Computed values

compound & symmetry & system & theory & lowest optical-branch frequency at the BZ center (negative for an imaginary mode) [cm⁻¹] \\
\hline
intermetallic CoPdAg2In & P3m1 & biaxial ε_∥ = +0.8%, (0001) plane & DFT-PBEsol & 90.77 \\